Mo(110) with a (2×1) overlayer of 0.5 ML O in threefold hollow sites, reaction RuCp2 → C10H9Ru* + H* (by C-H scission, on the surface's metal atoms; RuCp2 = bis(cyclopentadienyl)ruthenium), simulation cell cross-section 1.12 nm² by optB88-vdW//r²SCAN+rVV10 (remark: not checked against measurements) → energy change of reaction from isolated reactants to adsorbed products -0.75 eV
bare cubic TaN(100), distorted, reaction Ru(EtCp)(dmpd) → C14H19Ru* + H* (by C-H scission, with the H going to the surface's N; Ru(EtCp)(dmpd) = (2,4-dimethylpentadienyl)(ethylcyclopentadienyl)ruthenium), simulation cell cross-section 1.54 nm² by rev-vdW-DF2//r²SCAN+rVV10 (remark: not checked against measurements; a structure isn't fully relaxed; its electronic state is in doubt; the ideal slab's distortion is peculiar to this cell) → annealed-surface reaction energy, separated reactants to adsorbed products -1.63 eV